With r2SCAN meta-GGA, we obtain for HgZnS2 in P3m1 (biaxially strained by +2% in the (11-20) plane) (remark: doubtful: the gap is so narrow that the bands may be crossed or inverted) a calculated bandgap of 0.10 eV.

Calculations on antifluorite dirubidium selenide (biaxially strained by +1.6% in the (110) plane) with r2SCAN+D3(BJ)-ATM yield a calculated bandgap of 2.18 eV.